Computed values

r2SCAN+rVV10 predicts that Hf2BN in Cmcm has a bulk modulus of 236 GPa.
r2SCAN+rVV10 predicts that Sc6SiS4 in Cmcm has a bulk modulus of 100 GPa.
DFT (r2SCAN) predicts that Zr9O2N4 in C2/m has a bulk modulus of 188 GPa.
DFT (r2SCAN) predicts that BiYLa in P4/nmm, no. 129 has a bulk modulus of 54 GPa.